Computed values

A N substitutional on C paired with interstitial F in 4H-SiC (lowest formation energy configuration for each q) was studied in DFT-HSE06 (remark: not checked against measurements), where its lowest eigenvalue of the elastic dipole tensor in charge state 0 (positive for lattice expansion) equals 7.4 eV, its intermediate eigenvalue of the elastic dipole tensor in charge state 0 (positive for lattice expansion) equals 8.5 eV and its largest principal value of the elastic dipole tensor in charge state 0 (positive for lattice expansion) equals 9.0 eV.

Within DD-r²SCAN, a K substitutional on Ga in wurtzite GaN (P6<sub>3</sub>mc, #186) (lowest formation energy configuration for each q) (remark: not checked against measurements) is found to have a minimum principal component of the elastic dipole tensor, charge state -1, Fermi level at the valence band maximum (positive for expansion) of 18.4 eV, a middle eigenvalue of the elastic dipole tensor, charge state -1, E<sub>F</sub> at the valence band maximum (positive for lattice expansion) of 18.7 eV and a maximum eigenvalue of the elastic dipole tensor P<sub>ij</sub> for q = -1 and E<sub>F</sub> = E<sub>VBM</sub> (positive = expansive) of 21.5 eV.

Within HSEsol, a Hf substitutional on In paired with a Li substitutional on Zn in InGaZnO<sub>4</sub> (P2/m, #10) (cation-ordered cell, minimum-energy defect configuration for every charge state) (remark: not checked against measurements) is found to have a lowest eigenvalue of the elastic dipole tensor in charge state 0 (positive for lattice expansion) of -5.9 eV, an intermediate eigenvalue of the elastic dipole tensor in charge state 0 (positive for lattice expansion) of -4.6 eV and a largest principal value of the elastic dipole tensor in charge state 0 (positive for lattice expansion) of -2.0 eV.

A Cr substitutional on Ga in monoclinic Ga<sub>2</sub>O<sub>3</sub> (lowest formation energy configuration for each q) was studied in DD-r²SCAN (remark: the supercell may bias an open shell's anisotropy; not checked against measurements), where its minimum principal component of the elastic dipole tensor, charge state +1, Fermi level at the valence band maximum (positive for expansion) equals -3.5 eV, its middle eigenvalue of the elastic dipole tensor, charge state +1, E<sub>F</sub> at the valence band maximum (positive for lattice expansion) equals -2.6 eV and its maximum eigenvalue of the elastic dipole tensor P<sub>ij</sub> for q = +1 and E<sub>F</sub> = E<sub>VBM</sub> (positive = expansive) equals -0.7 eV.

A Rh substitutional on Hf in baddeleyite-type HfO<sub>2</sub> (lowest formation energy configuration for each q) was studied in DFT-HSE06 (remark: the supercell may bias an open shell's anisotropy; not checked against measurements), where its lowest eigenvalue of the elastic dipole tensor in charge state 0 (positive for lattice expansion) equals -11.3 eV, its intermediate eigenvalue of the elastic dipole tensor in charge state 0 (positive for lattice expansion) equals -2.3 eV and its largest principal value of the elastic dipole tensor in charge state 0 (positive for lattice expansion) equals 2.7 eV.

Within DFT-r2SCAN, a Mn substitutional on Al in alpha-Al<sub>2</sub>O<sub>3</sub> (lowest formation energy configuration for each q) (remark: the supercell may bias an open shell's anisotropy; not checked against measurements) is found to have a lowest eigenvalue of the elastic dipole tensor in charge state 0 (positive for lattice expansion) of 2.5 eV, an intermediate eigenvalue of the elastic dipole tensor in charge state 0 (positive for lattice expansion) of 7.8 eV and a largest principal value of the elastic dipole tensor in charge state 0 (positive for lattice expansion) of 9.1 eV.

Within DFT-r2SCAN, an Ag substitutional on Al in wurtzite AlN (lowest formation energy configuration for each q) (remark: not checked against measurements) is found to have a minimum principal component of the elastic dipole tensor, charge state -2, Fermi level at the valence band maximum (positive for expansion) of 2.6 eV, a middle eigenvalue of the elastic dipole tensor, charge state -2, E<sub>F</sub> at the valence band maximum (positive for lattice expansion) of 22.0 eV and a maximum eigenvalue of the elastic dipole tensor P<sub>ij</sub> for q = -2 and E<sub>F</sub> = E<sub>VBM</sub> (positive = expansive) of 22.0 eV.

Within DFT-HSE06, Al on Si's site next to interstitial H in beta-Si3N4 (P63/m) (in its lowest form at each charge) (remark: not checked against measurements) is found to have a lowest eigenvalue of the elastic dipole tensor in charge state 0 (positive for lattice expansion) of 7.9 eV, an intermediate eigenvalue of the elastic dipole tensor in charge state 0 (positive for lattice expansion) of 10.7 eV and a largest principal value of the elastic dipole tensor in charge state 0 (positive for lattice expansion) of 10.9 eV.

Within DFT-HSE06, Si on C's site next to a vacancy of C in C (Fd-3m) (in its lowest form at each charge) is found to have a minimum principal component of the elastic dipole tensor, charge state -2, Fermi level at the valence band maximum (positive for expansion) of -24.2 eV, a middle eigenvalue of the elastic dipole tensor, charge state -2, E<sub>F</sub> at the valence band maximum (positive for lattice expansion) of 25.9 eV and a maximum eigenvalue of the elastic dipole tensor P<sub>ij</sub> for q = -2 and E<sub>F</sub> = E<sub>VBM</sub> (positive = expansive) of 25.9 eV.

An As vacancy paired with interstitial H in zinc-blende AlAs (lowest formation energy configuration for each q) was studied in DFT-r2SCAN (remark: not checked against measurements), where its lowest eigenvalue of the elastic dipole tensor in charge state 0 (positive for lattice expansion) equals -12.8 eV, its intermediate eigenvalue of the elastic dipole tensor in charge state 0 (positive for lattice expansion) equals -11.0 eV and its largest principal value of the elastic dipole tensor in charge state 0 (positive for lattice expansion) equals 0.3 eV.

A F substitutional on O paired with a F substitutional on O in α-quartz SiO<sub>2</sub> (P3<sub>2</sub>21, #154) (lowest formation energy configuration for each q) was studied in DD-r²SCAN (remark: the pair may not be bound; not checked against measurements), where its minimum principal component of the elastic dipole tensor, charge state +2, Fermi level at the valence band maximum (positive for expansion) equals -8.0 eV, its middle eigenvalue of the elastic dipole tensor, charge state +2, E<sub>F</sub> at the valence band maximum (positive for lattice expansion) equals -3.4 eV and its maximum eigenvalue of the elastic dipole tensor P<sub>ij</sub> for q = +2 and E<sub>F</sub> = E<sub>VBM</sub> (positive = expansive) equals 2.1 eV.

Within DFT-PBEsol, a S substitutional on N paired with a N vacancy in rock-salt ZrN (in the lowest-energy configuration along its migration path) (remark: a rival form or path lies close; not checked against measurements) is found to have a minimum principal component of the elastic dipole tensor (positive = expansive) of 17.4 eV, an intermediate eigenvalue of the elastic dipole tensor (positive for lattice expansion) of 18.2 eV and a highest principal component of the elastic dipole tensor, P<sub>max</sub> (positive for expansion of the host) of 19.4 eV.

Within DFT-r2SCAN, Ga at a substitutional site paired with interstitial Mn in diamond cubic Si (Fd-3m, #227) (lowest formation energy configuration for each q) is found to have a lowest eigenvalue of the elastic dipole tensor in charge state 0 (positive for lattice expansion) of 3.8 eV, an intermediate eigenvalue of the elastic dipole tensor in charge state 0 (positive for lattice expansion) of 4.9 eV and a largest principal value of the elastic dipole tensor in charge state 0 (positive for lattice expansion) of 5.0 eV.

Cl on O's site next to a vacancy of O in monoclinic ZrO2 (P21/c) (in the lowest form on its migration path) was studied in DFT-PBEsol (remark: a rival form or path lies close; not checked against measurements), where its minimum principal component of the elastic dipole tensor, charge state +1, Fermi level at the valence band maximum (positive for expansion) equals -3.8 eV, its middle eigenvalue of the elastic dipole tensor, charge state +1, E<sub>F</sub> at the valence band maximum (positive for lattice expansion) equals 3.5 eV and its maximum eigenvalue of the elastic dipole tensor P<sub>ij</sub> for q = +1 and E<sub>F</sub> = E<sub>VBM</sub> (positive = expansive) equals 14.5 eV.

Within DD-r²SCAN, a Ge vacancy paired with interstitial H in α-quartz GeO<sub>2</sub> (P3<sub>1</sub>21, #152) (lowest formation energy configuration for each q) (remark: not checked against measurements) is found to have a minimum principal component of the elastic dipole tensor, charge state -1, Fermi level at the valence band maximum (positive for expansion) of -11.9 eV, a middle eigenvalue of the elastic dipole tensor, charge state -1, E<sub>F</sub> at the valence band maximum (positive for lattice expansion) of -2.7 eV and a maximum eigenvalue of the elastic dipole tensor P<sub>ij</sub> for q = -1 and E<sub>F</sub> = E<sub>VBM</sub> (positive = expansive) of 6.6 eV.

A N substitutional on O paired with a N substitutional on O in anatase (TiO<sub>2</sub>) (lowest formation energy configuration for each q) was studied in DD-r²SCAN (remark: not checked against measurements), where its minimum principal component of the elastic dipole tensor, charge state +2, Fermi level at the valence band maximum (positive for expansion) equals 7.6 eV, its middle eigenvalue of the elastic dipole tensor, charge state +2, E<sub>F</sub> at the valence band maximum (positive for lattice expansion) equals 15.3 eV and its maximum eigenvalue of the elastic dipole tensor P<sub>ij</sub> for q = +2 and E<sub>F</sub> = E<sub>VBM</sub> (positive = expansive) equals 22.3 eV.

Within DFT-HSE06, an oxygen–zirconium divacancy in HfZrO<sub>4</sub> (Pc, #7) (ordered alloy, lowest-energy configuration for each charge state) (remark: not checked against measurements) is found to have a minimum principal component of the elastic dipole tensor, charge state -4, Fermi level at the valence band maximum (positive for expansion) of 2.3 eV, a middle eigenvalue of the elastic dipole tensor, charge state -4, E<sub>F</sub> at the valence band maximum (positive for lattice expansion) of 17.5 eV and a maximum eigenvalue of the elastic dipole tensor P<sub>ij</sub> for q = -4 and E<sub>F</sub> = E<sub>VBM</sub> (positive = expansive) of 18.7 eV.

Interstitial H in zincite (ZnO) (lowest formation energy configuration for each q) was studied in DD-r²SCAN (remark: not checked against measurements), where its minimum principal component of the elastic dipole tensor, charge state +1, Fermi level at the valence band maximum (positive for expansion) equals 8.3 eV, its middle eigenvalue of the elastic dipole tensor, charge state +1, E<sub>F</sub> at the valence band maximum (positive for lattice expansion) equals 9.0 eV and its maximum eigenvalue of the elastic dipole tensor P<sub>ij</sub> for q = +1 and E<sub>F</sub> = E<sub>VBM</sub> (positive = expansive) equals 9.0 eV.

A Co substitutional on Si in zinc-blende SiGe (F-43m, #216) (ordered alloy, lowest-energy configuration for each charge state) was studied in DFT-HSE06 (remark: not checked against measurements), where its lowest eigenvalue of the elastic dipole tensor in charge state 0 (positive for lattice expansion) equals -2.5 eV, its intermediate eigenvalue of the elastic dipole tensor in charge state 0 (positive for lattice expansion) equals -2.5 eV and its largest principal value of the elastic dipole tensor in charge state 0 (positive for lattice expansion) equals 4.9 eV.

A N substitutional on O paired with an O vacancy in c-In<sub>2</sub>O<sub>3</sub> (lowest formation energy configuration for each q) was studied in DFT-HSE06 (remark: not checked against measurements), where its minimum principal component of the elastic dipole tensor, charge state +1, Fermi level at the valence band maximum (positive for expansion) equals 2.4 eV, its middle eigenvalue of the elastic dipole tensor, charge state +1, E<sub>F</sub> at the valence band maximum (positive for lattice expansion) equals 4.7 eV and its maximum eigenvalue of the elastic dipole tensor P<sub>ij</sub> for q = +1 and E<sub>F</sub> = E<sub>VBM</sub> (positive = expansive) equals 6.6 eV.

Within DFT-HSE06, a N substitutional on O paired with an O vacancy in cubic Sc<sub>2</sub>O<sub>3</sub> (in the lowest-energy configuration along its migration path) (remark: a rival form or path lies close; not checked against measurements) is found to have a minimum principal component of the elastic dipole tensor, charge state +1, Fermi level at the valence band maximum (positive for expansion) of 0.1 eV, a middle eigenvalue of the elastic dipole tensor, charge state +1, E<sub>F</sub> at the valence band maximum (positive for lattice expansion) of 6.0 eV and a maximum eigenvalue of the elastic dipole tensor P<sub>ij</sub> for q = +1 and E<sub>F</sub> = E<sub>VBM</sub> (positive = expansive) of 6.8 eV.

Within DFT-r2SCAN, a Co-vacancy complex in hcp Ru (in the lowest-energy configuration along its migration path) (remark: a rival form or path lies close; the same calculation in PBEsol missed its lab check) is found to have a minimum principal component of the elastic dipole tensor (positive = expansive) of -14.7 eV, an intermediate eigenvalue of the elastic dipole tensor (positive for lattice expansion) of -12.5 eV and a highest principal component of the elastic dipole tensor, P<sub>max</sub> (positive for expansion of the host) of -10.8 eV.